First-principles data

W vacancy near the interface of amorphous Al$_{2}$O$_{3}$ on monolayer WSe$_{2}$, 3.2 Å into the monolayer WSe2 from interface 2, at a site bonded to 6 Se
functional: r²SCAN+rVV10
remark: one site in one model; a metastable level in HSE06; includes a wider rearrangement of the stack; the carrier is trapped on other atoms nearby; not converged with the cell's size; a broken-symmetry spin state; the same calculation in HSE06 missed its lab check
energy separation from the monolayer WSe$_{2}$ VBM up to the (-2/-3) transition level: 1.04 eV

SiO$_{2}$(101) (α-cristobalite, 4.9 single silanols/nm²), band of the Si-O stretch of OH bonded to Si (mixed with the bend of OH bonded to Si; motion of the slab's own bonds; the lower in wavenumber of 2 such; 2 modes per cell) at the reacting site before the step O-MoOCl3* + NH3 → O-MoOCl2(NH2)* + HCl (earlier: MoOCl4 binds at O-H and loses Cl as HCl), 1.6 nm² cell
functional: rev-vdW-DF2
avg. bond length (stretching bonds): 1.645 Å

solid Cr(C12H20N)2 (C12H20N has SMILES CC(C)(C)c1ccc(C(C)(C)C)[n-]1), molecular crystal, space group P-421c, 4 formula units per primitive cell
functional: PBE0-D4//rev-vdW-DF2
remark: the same calculation in rev-vdW-DF2 missed its lab check on differences between like compounds
electronic sublimation energy (no vibrational corrections): 107.9 kJ mol⁻¹
ΔH$_{sub}$(298 K) estimated as ΔE$_{static}$ − 2RT: 102.9 kJ mol⁻¹
D4 contribution to ΔE$_{sub}$ (static): 128.5 kJ mol⁻¹

a-Ga-Zn-O (cation ratio Ga:Zn = 2:1), O atom (bonded to 2 Ga and 1 Zn; 3.32 Å from the defect) at interstitial H (charge -1; as a hydroxyl; nearest metals Zn at 2.4 Å, Ga at 2.4 Å, Ga at 2.4 Å, Zn at 2.5 Å and Ga at 2.6 Å)
functional: DFT (r2SCAN)
remark: such values missed their lab check; a learned potential made the glass; metals trap two of the electrons; includes a lasting rearrangement of the glass
C_Q(¹⁷O): 5.87 MHz
η (EFG): 0.23

amorphous indium gallium zinc oxide with an atomic ratio of In:Ga:Zn = 1:4:1, Ga atom (bonded to 4 O; 3.33 Å from the defect) at an O vacancy holding one H (charge +1; as H on metal; the missing O was bonded to 2 Ga and 1 Zn; nearest metals Zn at 1.6 Å, Ga at 1.7 Å, Ga at 3.1 Å, Ga at 3.1 Å and Ga at 3.3 Å)
functional: DFT (r2SCAN)
remark: such values missed their lab check; a learned potential made the glass
⁷¹Ga QCC (C_Q): -25.5 MHz
η (EFG): 0.52

clean (11$\bar{2}$0)-oriented InN surface, reaction N2H4(g) → NH2* + NH2* (dissociative adsorption; NH2 goes to the N atom and NH2 to the In atom) at two bonded surface atoms (bare In and bare N), 1.40 nm² cell
functional: HSE06-D3(BJ)//r²SCAN+rVV10
remark: r2SCAN+rVV10 missed its lab check on barriers; a higher saddle may lie on the way
activation energy with respect to the adsorbed reactant: 3.77 eV
apparent activation energy (TS relative to the separated reactants): 1.78 eV
reverse activation energy: 3.35 eV

Si2N2O, recoiling Si atom, sinoite structure, axes c < b < a, bonded to 3 N and 1 O, 200-atom cell at 0 K, kicked along [0.15 0.22 -1], 48° from pointing at a bonded neighbour, on a line that passes 0.8 Å from the N atom 3.1 Å ahead, one trajectory after a recoil of 61.6 eV
functional: r²SCAN molecular dynamics
remark: may depend on what counts as a vacant site
final number of nitrogen vacancies (V_N): 1
final number of oxygen vacancies (V_O): 0.00
final number of silicon vacancies (V_Si): 0.00

Ge(GeH$_{3}$)(OH)$_{2}$-GeH$_{3}$ + HF reaction in water (Ge-Ge cleavage, Ge cluster model), 6 further explicit waters, etchant at 1 mol/L, associative path
functional: ωB97M-V/C-PCM//B3LYP-D4
remark: this method missed its lab check
free energy of the pre-reaction complex with respect to the isolated reactants at 25 °C: 13.3 kJ mol⁻¹
relative Gibbs energy of TS1 (Ge-F formation, 25 °C, separated reactants taken as zero): 74.4 kJ mol⁻¹
relative Gibbs energy of intermediate 1 (adduct, 25 °C, separated reactants = 0): 50.6 kJ mol⁻¹
G$_{rel}$ of the second TS (Ge–Ge bond rupture, 25 °C, zero at the isolated reactants): 130.8 kJ mol⁻¹
ΔG(separated reactants → Int2) at 25 °C, with the bond cleaved and a new substituent on the central atom: 129.7 kJ mol⁻¹
ΔG$_{PC}$ relative to isolated reactants (T = 25 °C): -4.2 kJ mol⁻¹

CF$_{3}$CHO* → CF$_{3}$CO* + H* on Ir(111) precovered with 2.9 I/nm², 1.03 nm² cell
functional: harmonic transition-state theory on r²SCAN+rVV10//rev-vdW-DF2
remark: the same calculation in rev-vdW-DF2 missed its lab check on clean surfaces' barriers; only an estimate, as no saddle converged
log10(k$_{f}$/s⁻¹) at 200 °C: 13.0
log10(k$_{f}$/s⁻¹) at 300 °C: 13.1
log10(k$_{f}$/s⁻¹) at 400 °C: 13.1
log10 of the reverse reaction rate per site in s⁻¹ at unit coverages and 300 °C: 6.9

a-Ga-Zn-O (cation ratio Ga:Zn = 1:5), O atom (bonded to 4 Zn; to 5 Zn without the defect; 3.00 Å from the defect) at an O vacancy holding two H (charge +2; as one H on metal and a hydroxyl; the missing O was bonded to 1 Ga and 3 Zn; nearest metals Ga at 1.7 Å, Zn at 2.1 Å, Zn at 2.1 Å, Zn at 2.3 Å and Zn at 3.4 Å)
functional: LAK on r²SCAN geometries
remark: such values missed their lab check; a learned potential made the glass; the sign means little, as η is near 1
C_Q(¹⁷O): -1.84 MHz

silicon (110) passivated with hydrogen except at the sites involved, reaction Ge2H5* + H* → GeH2* + GeH4(g) (elimination from an adsorbed fragment; the group's GeH3 leaves with the other site's H, and its Ge atom bonds to that site) at two bonded surface atoms (Si-Ge2H5 and Si-H), 1.25 nm² cell
functional: r²SCAN+rVV10
remark: the saddle covers only part of the step; so low a frequency is only rough
lower bound on the magnitude of the TS imaginary frequency: 92 1/cm

amorphous GeO2, one HF molecule, at one cell's bottleneck, in a ring of 11 Ge and 11 O atoms, centred 2.02 Å from the nearest atom of the undisturbed glass, closest contact H to O 1.41 Å, at the transition state
functional: r²SCAN+rVV10
remark: a learned potential made the glass
harmonic vibrational frequency of the guest's highest mode with the glass atoms frozen: 2420 1/cm
2nd highest guest harmonic frequency in the frozen-host approximation: 1180 1/cm
harmonic wavenumber ν̃ of the 3rd highest guest mode in a rigid glass matrix: 860 1/cm
rigid-host harmonic frequency ω of guest mode 4 (in descending order of frequency): 420 1/cm
rigid-host harmonic frequency ω of guest mode 5 (in descending order of frequency): 330 1/cm